With transition-state theory on rev-vdW-DF2//r2SCAN+rVV10, we obtain for the reaction O-H* + O-V(NMe2)3* → (O)2V(NMe2)2* + HNMe2 (later ligand exchange; following O-H* + V(NMe2)4 → O-V(NMe2)3* + HNMe2; the grafted V is bonded to one O of the surface) on OH-terminated amorphous SiO2 (4.1 OH/nm²) (1.45 nm² slab cell) (remark: r2SCAN+rVV10 missed its lab check on barriers; a higher saddle may lie on the way; one patch of a glass that a learned potential made; the products lie above the transition state) a log₁₀ of the first-order rate constant for barrier crossing at 100 °C, in s⁻¹ of 6.4, a log₁₀ of the first-order rate constant for barrier crossing at 200 °C, in s⁻¹ of 7.6, a log₁₀ of the first-order rate constant for barrier crossing at 300 °C, in s⁻¹ of 8.5 and a log₁₀ of the first-order rate constant for barrier crossing at 400 °C, in s⁻¹ of 9.0.